DFT results

Li$_{2}$SnS$_{3}$ [Cc] by r²SCAN → hole mass (harmonic mean over directions) 0.824 m_e
Hf3TiS5Se3 [Cm] by mBEEF → hole mass (harmonic mean over directions) 0.401 m_e
KNaTeBr6 [P312] by HISS (remark: doubtful) → hole mass (harmonic mean over directions) 2.748 m_e
B$_{8}$C$_{4}$SeS$_{3}$ [C2] by r²SCAN → hole mass (harmonic mean over directions) 0.326 m_e, median energy of the optical transitions 7.549 eV, energy of mixing from B2CS and B2CSe in the I-42d structure 11.62 meV/atom
ZnGe$_{2}$O$_{5}$ [C2/c] by r²SCAN (remark: doubtful) → hole mass (harmonic mean over directions) 2.422 m_e
Cu4Al3GaTe8 [C2] by GGA-PBEsol → hole mass (harmonic mean over directions) 0.210 m_e, energy of mixing from CuGaTe2 and CuAlTe2 in the I-42d structure 0.351 meV/atom
N$_{2}$S$_{3}$Cl$_{2}$ [P2$_{1}$], two-dimensional structure, 3-layer by r2SCAN+D4 → hole mass (harmonic mean over directions) 2.223 m_e
InGa3Se3S [Pm] by rev-vdW-DF2 → hole mass (harmonic mean over directions) 0.197 m_e, shear modulus (Hill average) 17.10 GPa, Young's modulus (Hill average) 42.84 GPa, Poisson's ratio (Hill average) 0.253
BaSr$_{3}$Pd$_{4}$Te$_{4}$ [C2] by r²SCAN → hole mass (harmonic mean over directions) 0.421 m_e, energy of mixing from BaPdTe and SrPdTe in the I41md structure 4.976 meV/atom
MgCd2SSe2 [Immm] by BLYP (remark: doubtful: the gap is so narrow that the bands may be inverted) → hole mass (harmonic mean over directions) 0.508 m_e
Zn$_{2}$AlGa$_{3}$Se$_{4}$S$_{4}$ [P222] by GGA-PBEsol (remark: doubtful) → hole mass (harmonic mean over directions) 0.753 m_e
CdAlCl$_{4}$ [P$\bar{1}$], two-dimensional structure, 1 monolayer by r2SCAN+D3(BJ) (remark: doubtful) → hole mass (harmonic mean over directions) 3.945 m_e
KLaCdF$_{6}$ [P$\bar{6}$] by HSE (remark: doubtful) → hole mass (harmonic mean over directions) 6.876 m_e
CoAsP [P2$_{1}$/c] by optPBE-vdW (remark: doubtful) → hole mass (harmonic mean over directions) 0.476 m_e
InSbSSe$_{2}$ [P3m1], two-dimensional structure, 2-layer by r2SCAN+D3(BJ) → hole mass (harmonic mean over directions) 0.438 m_e
Al$_{5}$P$_{4}$Sb [Imm2] by GGA-PBEsol → hole mass (harmonic mean over directions) 0.338 m_e, shear modulus (Hill average) 41.47 GPa, Young's modulus (Hill average) 105.7 GPa, highest zone-centre vibration of the computed cell 436.9 cm⁻¹, Poisson's ratio (Hill average) 0.275, Vickers hardness (empirical estimate) 6.261 GPa
Tl$_{3}$GaS$_{4}$ [I422] by r²SCAN → hole mass (harmonic mean over directions) 0.513 m_e
Mg2Ge2SbAs3 [C2] by GGA-PBEsol → hole mass (harmonic mean over directions) 0.106 m_e, energy of mixing from MgGeAs2 and MgGeSb2 in the I-42d structure 9.353 meV/atom
Al$_{6}$PSb$_{5}$ [Pmm2] by GGA-PBEsol → hole mass (harmonic mean over directions) 0.278 m_e
AlHfNbO6 [P42nm] by GGA-PBEsol → hole mass (harmonic mean over directions) 1.981 m_e, shear modulus (Hill average) 111.4 GPa, Young's modulus (Hill average) 285.7 GPa, elastic constant C11 285.9 GPa, elastic constant C12 184.9 GPa
Ba$_{2}$HfSe$_{4}$ [I4/mmm] by LDA → hole mass (harmonic mean over directions) 0.693 m_e
Hf$_{2}$Zr$_{2}$SnS$_{10}$ [C2/m] by rVV10 → hole mass (harmonic mean over directions) 0.679 m_e, shear modulus (Hill average) 22.05 GPa, Young's modulus (Hill average) 55.34 GPa, Poisson's ratio (Hill average) 0.255
NaCN$_{4}$H$_{3}$O [Pmma], two-dimensional structure, 2-layer by r²SCAN (remark: doubtful) → hole mass (harmonic mean over directions) 2.229 m_e
Na2PtS2 [Immm] by r2SCAN+D3(BJ)-ATM → hole mass (harmonic mean over directions) 1.112 m_e
TeSe$_{2}$ [C2], two-dimensional structure, 5-layer by rVV10 → hole mass (harmonic mean over directions) 0.274 m_e
Ta2VO6 [P-31m] by TASK (remark: doubtful) → hole mass (harmonic mean over directions) 3.714 m_e
SrPbSn$_{2}$O$_{6}$ [I$\bar{4}$2m] by GGA-PBEsol → hole mass (harmonic mean over directions) 1.342 m_e, highest zone-centre vibration of the computed cell 732.1 cm⁻¹
MgMn$_{2}$O$_{8}$ [P$\bar{3}$m1], two-dimensional structure, 3-layer by r2SCAN+rVV10 (remark: doubtful) → hole mass (harmonic mean over directions) 2.117 m_e
monoclinic Pb3Hg3SeTeS4 [Cm, no. 8] by r²SCAN (remark: doubtful) → hole mass (harmonic mean over directions) 0.795 m_e
KNa$_{2}$YBr$_{6}$ [R3] by SCAN (remark: doubtful) → hole mass (harmonic mean over directions) 7.151 m_e
SnPtS$_{2}$Se$_{2}$ [Cm] by r2SCAN+D3(BJ) → hole mass (harmonic mean over directions) 0.470 m_e
Hf2SSe3 [Pmn21], sheet, 2 layers by rVV10 → hole mass (harmonic mean over directions) 0.195 m_e